First-principles data

[HSE] ZnGe2As3 (Cc): calculated bandgap = 0.00 eV
[r2SCAN+rVV10 shifted to the HSE06 gap] Ba3Ca3As4P2 (P-62m): ordinary-ray index of refraction at a wavelength of 589 nm = 2.90, nc(589 nm) = 3.94
[r2SCAN+rVV10] HgUI4 (C2/c): net magnetization = 0.00 Bohr magnetons per atom
[r2SCAN+U] K5V3F14 (Cccm): average QTAIM charge of K = 0.90 e, average QTAIM charge of V = 2.12 e, average QTAIM charge of F = -0.78 e
[r2SCAN+rVV10] PuSe2IBr (P-1): m*e (∥ layers) = 28 m_e, electron effective mass mn* (density of states) = 15 m_e, NC (300 K) = 1.4e+21 cm^-3, gap to the next-higher conduction band in the same spin channel = 0.00 eV, effective hole mass = 19 m_e, mh* (∥ layers) = 14 m_e
[r2SCAN with spin–orbit coupling] Rh2VGe (Cmcm): orbital contribution to the Rh magnetic moment with spins oriented along the c axis = 0.005 μ_B, orbital contribution to the V magnetic moment with spins oriented along the c axis = -0.009 μ_B, m_orb(Rh) for M ∥ b = 0.003 μ_B, m_orb(V) for M ∥ b = 0.000 μ_B
[r²SCAN] elpasolite Cs2KYF6: zz component of the Cs electric-field-gradient tensor in its principal axis system = 0.00 ×10²¹ V/m², zz component of the K electric-field-gradient tensor in its principal axis system = 0.00 ×10²¹ V/m², zz component of the Y electric-field-gradient tensor in its principal axis system = 0.00 ×10²¹ V/m², zz component of the F electric-field-gradient tensor in its principal axis system = -0.148 ×10²¹ V/m², fluorine electric field gradient (EFG) asymmetry parameter = 0.00
[r²SCAN] Cu3Al (P63/mmc): 3d orbital population per Cu atom (occupied states) = 9.7, Cu 3d-band center vs. EF (occupied states) = -3.54 eV, 3p orbital population per Al atom (occupied states) = 2.8, Al 3p-band center vs. EF (occupied states) = -4.05 eV
[r²SCAN] YMgNiZn (F-43m): CIELAB lightness = 76, colour parameter a* = 6, b* (CIELAB color) = 19, colour coordinate C* (CIELAB) = 20
[r2SCAN+rVV10] (N2H6)(AsF3)F2 (Ama2): ΔEf = -1.30 eV/atom
[r²SCAN] ScMn6Ga2Ge4 (P-6m2): C11 = 175 GPa, C12 = 23.1 GPa, C13 = 47.4 GPa, C33 = 240 GPa, C44 = 74.8 GPa
[HSE] Ba2PdPH (P2_1/m): calculated smallest direct gap = 1.10 eV, calculated band gap including spin-orbit coupling = 0.74 eV
[r2SCAN+rVV10] C15H14N2O4 (C2/c): ΔEf = -0.23 eV/atom
[HSE] Pb2HgO2Cl2 (C2/m): calculated bandgap = 3.19 eV
[r2SCAN+U shifted to the HSE06 gap] LaCrReO6 (P-31c): ordinary-ray index of refraction at a wavelength of 589 nm = 2.46, nc(589 nm) = 2.14
[r2SCAN+rVV10] Y4SiSbTe2 (P2/m) (remark: metallic, and in good metals electrons carry most of the heat): B/G = 1.58, longitudinal acoustic velocity = 4.68 km s⁻¹, sound velocity vT (shear mode) = 2.75 km s⁻¹, Debye sound velocity vD = 3.05 km s⁻¹, TD = 297 K, minimum lattice thermal conductivity = 0.61 W/m·K